First-principles data

Sc2In2AlGaN6 (Cm, no. 8) by DFT-HSE06 -> calculated electronic band gap 2.78 eV
Cd5Sn (R32, no. 155), +1% isotropic strain within the (0001) plane by DFT-PBE -> volume 24.0 Å3/atom
InAl2As3 (P3m1, no. 156), with the lattice vectors of InAl2Sb3 by PBEsol+D3 -> calculated electronic band gap 0.00 eV
Ta3Co8Al (R3m), at 15 GPa by PW91 (remark: doubtful: the result may have an error that comes from the set-up or the analysis) -> maximum site-projected spin moment 0.001 Bohr magnetons
Sn3Sb4 (P63/m) by DFT-PBEsol -> calculated electronic band gap 0.00 eV
Ga5AlN6 (Cm, no. 8), -3.6% strain along [010], no Poisson relaxation by SevenNet-l3i5 (machine-learned potential) -> ΔE vs. the undeformed cell 15.73 meV/atom, uniaxial stress σ (positive in tension) -12.49 GPa
La2Ru6InSi3 (Pmm2), -3% uniaxial strain along [001] by DFT-PBEsol (remark: doubtful) -> longest La bond length in the first coordination shell 3.764 angstrom
Sn3Ge5 (P3m1, no. 156), +0.5% isotropic strain within the (0001) plane by GFN1-xTB (tight binding) -> ΔE vs. the undeformed cell 0.472 meV/atom, ⟨σ∥⟩ (tension positive) 0.544 GPa
MnB2 (P6/mmm, no. 191) by DFT-r2SCAN (remark: not the ground state; doubtful) -> minimum optical phonon frequency ω_min at the Γ point (imaginary modes negative) 340.7 cm-1
TaVO4 (P-421m, no. 113), NM calculation by DFT (LDA) (remark: doubtful: it includes the strain energy of another functional's geometry) -> relative energy vs. FM start 273.1 meV per V atom
PbGe3Te4 (Cmmm, no. 65) by MACE-MPA-0 (machine-learned potential) -> volume 29.2 Å3/atom
V5B2Si (I4/mcm) by DFT-r2SCAN -> near-Fermi-level density of states (DOS, window half-width ≈ 0.4 eV) 0.429 states/eV per atom
Ti2Ta2Ru5Ni (P4mm, no. 99), with the lattice vectors of Ti2Ta2Co5Ni by DFT-r2SCAN -> near-Fermi-level density of states (DOS, window half-width ≈ 0.2 eV) 0.641 states/eV per atom
V2TaNbSe8 (C2/m, no. 12) by DFT (LDA) -> volume 19.3 Å3/atom
CdZn5O6 (P3m1, no. 156) by DFT-PBE -> a-axis lattice constant 3.331 angstrom, c-axis lattice parameter 16.36 angstrom, crystal density 5.653 g cm⁻³, average nearest-neighbor distance ⟨dNN⟩ 2.013 angstrom, shortest Cd–neighbor distance in the first coordination shell 2.170 angstrom, longest Cd bond length in the first coordination shell 2.245 angstrom
Cs2LiAsBr6 (P4/mmm) by DFT-PBEsol -> formation energy -1.34 eV per atom